Simulation summary

| Crystal | Symmetry | Case | Functional | Remark | ΔE_sub [eV] |
|---|---|---|---|---|---|
| MoTi4C4N | R-3m | Ru substitutional on Mo, 1/4 substitution | PBEsol | - | 1.73 |
| SnAl3Ga2Sr5 | P-6m2 | Pb substitutional on Ga, 1/6 substitution | r2SCAN | - | -0.02 |
| BiSn4Te5 | I4/m | I substitutional on Te (next to 1 Bi and 5 Sn), 1/15 substitution | PBEsol | - | 0.15 |
| Ni6LaGe4 | P-6m2 | In substitutional on Ge (9-fold site), 1/12 substitution | PET-OMat-S (machine-learned potential) | - | 1.12 |
| titanium aluminum carbide 312 MAX phase | - | O substitutional on C, 1/16 substitution | r2SCAN | - | -3.75 |
| AlCa2GeAs | P-1 | Pb substitutional on As, 1/6 substitution | AM05 | doubtful: it includes the strain energy of another functional's geometry | 2.42 |
| CuAuBa | P-6m2 | Zn substitutional on Au, 1/8 substitution | r2SCAN+SOC | doubtful: it includes the strain energy of another functional's geometry | 1.08 |
| ZnAl5S8 | F-43m | Se substituting for S (next to 3 Al and 1 Zn), 1 in 32 | PBEsol | - | 0.59 |
| graphite (carbon) | P6_3/mmc | S at a substitutional site (site 1 of 2), 1/48 substitution | SCAN+rVV10 | doubtful: the cell's symmetry or starting geometry may have kept it from a lower structure | 5.35 |
| La2Sn2O7 | Fd-3m | Br substituting for O (next to 4 La), 1 in 28 | r2SCAN | - | 8.98 |
| RuMnYC2 | I-4m2 | Co substitutional on Ru, 1/5 substitution | r2SCAN | doubtful: it relaxed to a cell whose proportions differ from the given one's by over 8% | -0.32 |
| chalcopyrite magnesium germanium arsenide | - | Au substitutional on Mg, 1/8 substitution | MACE-MPA-0 (machine-learned potential) | - | 1.11 |
| AlAg2TeSe4 | P1 | Ge substitutional on Al, 1/4 substitution | PET-OMAD-S (machine-learned potential) | - | 0.81 |
| LiCdPSe4 | I-4 | Pb substituting for Li, 1 in 5 | r2SCAN+rVV10+SOC | doubtful: it includes the strain energy of another functional's geometry | 3.32 |
| Rh3Cr | Pm-3m | Ru substitutional on Rh, 1/24 substitution | PBEsol | - | 0.29 |
| Nb3Mo3CoAl | R3 | Au substituting for Co, 1 in 4 | PBEsol | - | -0.24 |